Calculated properties

crystal & space group & case & theory & remark & surface energy σ [J/m2] \\
\hline
Pb$_5$Se$_4$Te & I4/mmm & (1 0 0) surface plane, film 8.7 angstroms in thickness & r2SCAN+SOC & doubtful: it includes the strain energy of another functional's geometry & 0.23 \\
Zr4C3P & R-3m & (11-20) surface, 5.1 Å film & PBEsol & - & 2.97 \\